First-principles data

At the PBE0@PBE level, Si2N2O in Cmc21 shows a calculated Eg^dir of 7.359 eV.

According to rev-vdW-DF2, VReS3Se in P3m1 has a near-Fermi-level density of states (DOS, window half-width ≈ 0.2 eV) of 0.822 states/eV per atom, an electron spin polarization in an energy window around EF of -6.27 % and a largest local magnetic moment (spin contribution) of 0.438 Bohr magnetons.

At the DFT (LDA) level, HfZrO4 in P-4m2 (+1.6% biaxial strain in (001), no Poisson relaxation) shows a calculated Eg^dir of 3.997 eV.

At the DFT-PBE level, ScGaAlN3 in Imm2 shows a volume of 10.0 Å³ per atom.

According to LAK, VTaC2 in P2/m has a near-Fermi-level density of states (DOS, window half-width ≈ 0.4 eV) of 0.441 states/eV per atom.

According to DFT-PBEsol, HfGa in P-6m2 (on the lattice of HfZr) has an avg. NN distance rNN of 3.121 Å and a Ga-site bond length averaged over the 12 nearest neighbours of 3.146 Å.

According to DFT-PBE, HfNbO4 in Cmmm has a near-Fermi-level density of states (DOS, window half-width ≈ 0.2 eV) of 0.490 states/eV per atom and a total energy with respect to the R-3m structure of -108.5 meV per atom.

At the rVV10 level, Sc2AlN3 in P-3m1 ([11-20] axis strained by +2%, remaining dimensions unchanged) shows an E(ε) − E(0) of 5.280 meV per atom and a uniaxial stress (tension positive) of 7.781 GPa.

According to DFT-PBE, FeAl2F9 in P-3m1 (under biaxial strain of -1% in the (0001) plane) has a lattice parameter along the a axis of 5.236 Å, a lattice constant c of 6.576 Å, a crystal density of 2.986 g/cm3, an avg. NN distance rNN of 1.836 Å, a shortest bond length from Fe to its first coordination sphere of 1.947 Å and a largest Fe–ligand distance in the first coordination shell of 1.947 Å.

According to PET-OMat-S (machine-learned potential), CoCdSb2S2 in Pm has a volume of 21.2 Å³ per atom.

According to PBE+D3(BJ), GaTe in P63/mmc (at the lattice parameters of GaSe) has a near-Fermi-level density of states (DOS, window half-width ≈ 0.2 eV) of 0.048 states/eV per atom.

According to PET-MAD-S 1.6 (machine-learned potential), Te2MoSe9 in Cmmm has a volume of 38.0 Å³ per atom.

At the DFT-PBE level, Li4SrSe2I2 in P4/mmm (under uniaxial strain of -1% in the [110] direction) shows a calculated Eg^dir of 2.059 eV.

According to DFT-PBE, NaAuClBr in R3m (at the lattice parameters of NaAgClBr) has a calculated Eg^dir of 0.941 eV.

According to DFT-PBE, Fe3Pt2Ni5 in C2/m has a near-Fermi-level density of states (DOS, window half-width ≈ 0.2 eV) of 1.134 states/eV per atom, an electron spin polarization in an energy window around EF of -67.94 % and a largest local magnetic moment (spin contribution) of 2.801 Bohr magnetons.

According to DFT-PBEsol, cubic Laves phase CaNi2 has an E_form of -0.18 eV atom⁻¹.

According to DFT-PBE, Co2Ag in P-3m1 (on the lattice of Co2Pd) has a near-Fermi-level density of states (DOS, window half-width ≈ 0.2 eV) of 0.692 states/eV per atom, an average Fermi velocity of 4.063 10⁵ m/s, an electron spin polarization in an energy window around EF of -56.31 % and a largest local magnetic moment (spin contribution) of 1.682 Bohr magnetons.

At the DFT-r2SCAN level, WMoN2 in P63/mmc (-1.5% biaxial strain in the (0001) plane) shows a near-Fermi-level density of states (DOS, window half-width ≈ 0.2 eV) of 0.300 states/eV per atom and a mean in-plane stress (negative in compression) of -12.64 GPa.

At the DFT-PBEsol level, InH2F in P4/mmm (-1.5% biaxial strain in (001), no Poisson relaxation) shows a near-Fermi-level density of states (DOS, window half-width ≈ 0.2 eV) of 0.066 states/eV per atom, an E(ε) − E(0) of 2.888 meV per atom and a mean in-plane stress (negative in compression) of -2.092 GPa.

At the DFT-r2SCAN level, ZrTaTi6Si8 in Pmm2 shows a lattice parameter along the a axis of 3.638 Å, a b-axis length of 7.624 Å, a lattice constant c of 8.686 Å, a crystal density of 5.404 g/cm3 and an avg. NN distance rNN of 2.625 Å.

At the SevenNet-0 (machine-learned potential) level, NiPd3 in Pm-3m shows a longitudinal sound speed in the polycrystalline material of 4.964 km/s, a S-wave velocity of the polycrystalline material of 2.305 km/s and a Debye temperature from elastic constants of 317.7 K.

According to DFT-PBEsol, InAlPAs in Pmm2 (under biaxial strain of -1.5% in the (001) plane) has a volume of 23.7 Å³ per atom.

According to PW91, Heusler LiRhGa2 has a near-Fermi-level density of states (DOS, window half-width ≈ 0.2 eV) of 0.420 states/eV per atom and an average Fermi velocity of 7.725 10⁵ m/s.

According to PET-MAD-S 1.6 (machine-learned potential), a 2D form of ZnSnS2 has a mean in-plane stiffness (2D Young's modulus) of 66.02 N/m.

At the DFT-PBEsol level, CrHf4NbN6 in P-3m1 shows a lattice parameter along the a axis of 3.150 Å, a lattice constant c of 14.92 Å, a crystal density of 12.22 g/cm3, an avg. NN distance rNN of 2.183 Å, a shortest bond length from Nb to its first coordination sphere of 2.228 Å and a largest Nb–ligand distance in the first coordination shell of 2.228 Å.

According to PET-OMat-S (machine-learned potential), Ga5AlN6 in P31m (-1% uniaxial strain along [11-20]) has an E(ε) − E(0) of 1.019 meV per atom and a uniaxial stress (tension positive) of -2.896 GPa.

At the GW (G₀W₀@PBE) level, SiSSe in P3m1 shows a calculated energy band gap of 1.41 eV.

According to DFT-PBEsol, TiNi2Al in Fm-3m (remark: without LO-TO splitting) has a highest Γ-point phonon frequency of 329 cm⁻¹.

At the PBE+D3(BJ) level, InGa3Se3S in P3m1 shows a hole effective mass (harmonic mean over directions) of 0.241 m_e.

According to rev-vdW-DF2, MoSn2Te6 in C2/m has a volume of 29.5 Å³ per atom.

According to DFT-PBEsol, MgGeSi2N4 in I-4 (external pressure of 8 GPa) has a volume of 10.8 Å³ per atom.

At the DFT-PBE level, SnGeHf2O8 in Cmm2 (external pressure of 2 GPa) shows a me* of 0.41 m_e.